Within r2SCAN+SOC, the neutral K(Tl) defect in monoclinic KTlS in P2_1/m (36-atom cell, from the pure elements) is found to have a formation enthalpy of -1.03 eV.